Simulation summary

CrNiP in P-62m by DFT-PBEsol -> density of states within about 0.4 eV of the Fermi level 0.901 states/eV per atom, spin polarisation near the Fermi level -4.27 %, largest spin moment on one atom 1.007 μB